Calculations on SnSi3C2Ge2 (Amm2) with PBEsol yield a longest distance from Si to its first shell of neighbours of 2.035 Å.
With PBEsol, we obtain for Ti3MoSi8 (C222) a longest distance from Si to its first shell of neighbours of 3.190 Å.
With r2SCAN, we obtain for Pb3Si5 (Pmm2) (-0.5% uniaxial strain along [100]) a longest distance from Si to its first shell of neighbours of 2.667 Å and a mean transverse strain of 0.170 %.
Calculations on SnGeSiN4 (Pm) (-1.2% biaxial strain in the (100) plane) with PBEsol yield a longest distance from Si to its first shell of neighbours of 1.800 Å and a strain normal to the (100) plane of 1.041 %.
With PBE, we obtain for Co4Ge7Si (C2) (-1.5% uniaxial strain along [100]) a longest distance from Si to its first shell of neighbours of 2.413 Å and a mean transverse strain of 0.413 %.
Calculations on Ge3Si3N8 (C2) (+1.5% biaxial strain in the (001) plane) with PBEsol yield a longest distance from Si to its first shell of neighbours of 1.779 Å and a strain normal to the (001) plane of -0.884 %.
Calculations on WMo2Si6 (C222) (+1% uniaxial strain along [100]) with PBEsol yield a longest distance from Si to its first shell of neighbours of 2.691 Å and a mean transverse strain of -0.188 %.
Calculations on SnSi2 (Cm) (+3.6% uniaxial strain along [100]) with PBEsol yield a longest distance from Si to its first shell of neighbours of 2.602 Å and a mean transverse strain of -0.902 %.
Calculations on orthorhombic tridymite (SiO2) (C222_1) (+0.5% uniaxial strain along [100]) with PBE yield a longest distance from Si to its first shell of neighbours of 1.627 Å.
With PBEsol, we obtain for Ni4SiGe3 (Pm) (-1% uniaxial strain along [010]) a longest distance from Si to its first shell of neighbours of 2.427 Å and a mean transverse strain of 0.478 %.
With PBEsol, we obtain for Pt4GeSi (C2/m) (at 6 GPa) a longest distance from Si to its first shell of neighbours of 2.479 Å and a change in volume of -2.606 %.
With PBE, we obtain for orthorhombic PtSi (Pnma) (+3% biaxial strain in the (001) plane) a longest distance from Si to its first shell of neighbours of 2.958 Å and a strain normal to the (001) plane of -2.634 %.
Calculations on Ti3NiSi4 (Pm) (-1.5% biaxial strain in the (100) plane) with PBEsol yield a longest distance from Si to its first shell of neighbours of 2.882 Å and a strain normal to the (100) plane of 0.970 %.
Calculations on YbScSi2 (Amm2) (+1.5% biaxial strain in the (100) plane) with PBE yield a longest distance from Si to its first shell of neighbours of 2.429 Å and a strain normal to the (100) plane of -0.656 %.
With r2SCAN, we obtain for MnP-type NiSi (at 6 GPa) a longest distance from Si to its first shell of neighbours of 2.619 Å and a change in volume of -3.131 %.
Calculations on W2MoSi6 (C222) with PBEsol yield a longest distance from Si to its first shell of neighbours of 2.672 Å.